At the vdW-DF-cx level, InAl₂GaP₃Sb [#1] (using the InAl₂GaAs₃Sb cell parameters) shows a hole effective mass (harmonic mean over directions) of 0.166 m0.